DFT results

zincblende SiGe, B_Si–H_i pair, atomically ordered alloy | DFT-HSE06 (remark: B_Si–H_i(0) can rearrange into a lower defect; B_Si(-1) can rearrange into a lower defect) | binding energy (positive if they attract) (B_Si(-1) + H_i(+1) → B_Si–H_i(0)) 0.90 eV
Si, Zn_Si–Na_i pair | DFT-HSE06 | binding energy (positive if they attract) (Fermi level at the valence band's top) 0.51 eV | binding energy (positive if they attract) (Fermi level at mid-gap) 1.11 eV | binding energy (positive if they attract) (Fermi level at the conduction band's bottom) 1.17 eV | binding energy (positive if they attract) (between neutral defects) 1.65 eV
zircon (ZrSiO4), F_O–V_Si pair | DFT-HSE06 (remark: F_O–v_Si can rearrange into a lower defect; v_Si can rearrange into a lower defect) | binding energy (positive if they attract) (F_O(+1) + v_Si(-4) → F_O–v_Si(-3)) 3.27 eV
beta-Ga2O3, In_Ga–V_Ga pair | DFT-HSE06 (remark: In_Ga–v_Ga can rearrange into a lower defect; the host may rearrange around v_Ga(-2); v_Ga can rearrange into a lower defect) | binding energy (positive if they attract) (In_Ga(0) + v_Ga(-2) → In_Ga–v_Ga(-2)) 0.16 eV
monoclinic HfO2, S_O–Cu_i pair | PBE0 (remark: S_O–Cu_i(+7) may not be converged; the host may rearrange around S_O–Cu_i(+7); a level of S_O–Cu_i may be missing) | binding energy (positive if they attract) (S_O(+4) + Cu_i(+3) → S_O–Cu_i(+7)) -1.33 eV
BN (space group F-43m), Be on B's site next to a vacancy of B | PBE0 (remark: Be_B–v_B can rearrange into a lower defect) | binding energy (positive if they attract) (Be_B(-1) + v_B(+1) → Be_B–v_B(0)) 0.64 eV | binding energy (positive if they attract) (Be_B(-1) + v_B(0) → Be_B–v_B(-1)) -0.09 eV | binding energy (positive if they attract) (Be_B(-1) + v_B(-1) → Be_B–v_B(-2)) -0.56 eV
α-quartz SiO2 (space group P3_221), F_O–H_i pair | DFT-HSE06 | binding energy (positive if they attract) (F_O(+1) + H_i(+1) → F_O–H_i(+2)) -0.65 eV | binding energy (positive if they attract) (F_O(+1) + H_i(-1) → F_O–H_i(0)) 3.65 eV | binding energy (positive if they attract) (F_O(-1) + H_i(-1) → F_O–H_i(-2)) -0.55 eV
A-La2O3, Si_La–Zr_La pair | DFT-HSE06 | binding energy (positive if they attract) (Si_La(+1) + Zr_La(+1) → Si_La–Zr_La(+2)) 0.30 eV
InGaZnO4 (space group P2/m), Hf on In's site next to interstitial H, an ordered alloy | DFT-r2SCAN | binding energy (positive if they attract) (Hf_In(+1) + H_i(+1) → Hf_In–H_i(+2)) -0.04 eV
AlN, Ga_Al–Zn_Al pair | DFT-HSE06 | binding energy (positive if they attract) (Ga_Al(0) + Zn_Al(+1) → Ga_Al–Zn_Al(+1)) 0.02 eV | binding energy (positive if they attract) (Ga_Al(0) + Zn_Al(0) → Ga_Al–Zn_Al(0)) 0.00 eV | binding energy (positive if they attract) (Ga_Al(0) + Zn_Al(-1) → Ga_Al–Zn_Al(-1)) -0.02 eV
monoclinic ZrO2, N_O–Si_Zr pair | PBE0 (remark: N_O–Si_Zr(+5) can rearrange into a lower defect; N_O–Si_Zr(+5) may not be converged) | binding energy (positive if they attract) (N_O(+5) + Si_Zr(0) → N_O–Si_Zr(+5)) 2.03 eV
cubic CaF2, Y_Ca–H_i pair | DFT-HSE06 (remark: the host may rearrange around Y_Ca–H_i(-1)) | binding energy (positive if they attract) (Y_Ca(0) + H_i(-1) → Y_Ca–H_i(-1)) 0.62 eV
GaP, S_P–V_Ga pair | DFT-r2SCAN (remark: v_Ga can rearrange into a lower defect) | binding energy (positive if they attract) (S_P(+1) + v_Ga(-1) → S_P–v_Ga(0)) 1.19 eV | binding energy (positive if they attract) (S_P(+1) + v_Ga(-2) → S_P–v_Ga(-1)) 1.44 eV | binding energy (positive if they attract) (S_P(+1) + v_Ga(-3) → S_P–v_Ga(-2)) 1.70 eV
α-Al2O3 (space group R-3c), V_O–V_O pair | PBE0 (remark: v_O–v_O(-4) may not be converged; the host may rearrange around v_O–v_O(-4)) | binding energy (positive if they attract) (v_O(-2) + v_O(-2) → v_O–v_O(-4)) 1.12 eV
4H-SiC, Ga_Si–H_i pair | DFT-r2SCAN | binding energy (positive if they attract) (Ga_Si(-1) + H_i(+1) → Ga_Si–H_i(0)) 1.21 eV | binding energy (positive if they attract) (Ga_Si(-1) + H_i(-1) → Ga_Si–H_i(-2)) -0.43 eV
ZrHfO4 (space group Pc), V_O–V_O pair, atomically ordered alloy | DFT-r2SCAN | binding energy (positive if they attract) (v_O(+2) + v_O(+2) → v_O–v_O(+4)) -0.11 eV | binding energy (positive if they attract) (v_O(+1) + v_O(+1) → v_O–v_O(+2)) -0.02 eV | binding energy (positive if they attract) (v_O(0) + v_O(+1) → v_O–v_O(+1)) 0.07 eV | binding energy (positive if they attract) (v_O(0) + v_O(0) → v_O–v_O(0)) 0.01 eV | binding energy (positive if they attract) (v_O(-1) + v_O(-1) → v_O–v_O(-2)) 0.26 eV | binding energy (positive if they attract) (v_O(-2) + v_O(-2) → v_O–v_O(-4)) 0.31 eV